Crystal, Case, Method, Remark, Aluminum 2p3/2 core-electron binding energy shift (ΔCEBE) from the same level in the substrate [eV]
amorphous Al2O3 with 7.2 F per nm², "surface Al atom (bonded to F and 4 O, and to N of the adsorbate; 1.7 Å below the adsorbate-free surface's top heavy atom) beside intact adsorbed N2H4, coverage 0.90 per nm²", HSE06 ΔSCF on r2SCAN+rVV10 geometries, "its lab check passed, but had no case like this; one small patch, and a learned potential made the glass; the surface is metastable, as it has a lower form", 0.48